Computed values

amorphous oxide with a metal composition of In:Ga:Zn = 2:1:3, 36 Zn atoms, defect-free, melt-quenched sample 7 | r2SCAN (remark: not checked against measurements; a learned potential made the glass) | initial-state ΔBE(Zn 1s), avg. of the 30 atoms bonded to 4 O vs. avg. of all Zn 0.00 eV | initial-state ΔBE(Zn 1s), avg. of the 5 atoms bonded to 5 O vs. avg. of all Zn -0.08 eV